First-principles data

formula	symmetry	case	method	remark	result
HgZnO2	R3m	-	DFT-PBEsol	-	lowest zone-center optical phonon frequency (negative if imaginary) 24.82 cm-1
GeLaPt2Sn	#25	-	DFT-PBEsol	-	atomic volume 20.7 Å3/atom
KLaS4Si	#11	(001) biaxial strain, ε = +2.4%	DFT-r2SCAN	-	theoretical min. direct gap 3.278 eV
Li2PbWO6	P4/m	on the lattice of Li2GeWO6	WC	doubtful	directionally averaged hole effective mass (harmonic mean) 1.238 mₑ